Calculated properties

At the r2SCAN level, Li2O2 [Pnma] shows a magnetic moment per atom of 0.00 Bohr magnetons per atom.

According to r²SCAN+rVV10, beta-PdH has a magnetic moment per atom of 0.00 Bohr magnetons per atom.